{"compound": "Na2PdO3", "space_group": "C2/m", "system": "neutral Pd vacancy, 36-atom host supercell", "method": "N12", "calculated widest band gap in the vicinity of the Fermi level [eV]": 0.911, "calculated energy separation between the highest filled and lowest empty states [eV]": 0.000}
{"compound": "Bi6TeO12", "space_group": "R-3", "system": "Ge dopant on a Bi site, doped with 8.33% germanium", "method": "r²SCAN+D3(BJ)-ATM", "calculated widest band gap in the vicinity of the Fermi level [eV]": 1.349, "calculated energy separation between the highest filled and lowest empty states [eV]": 0.459}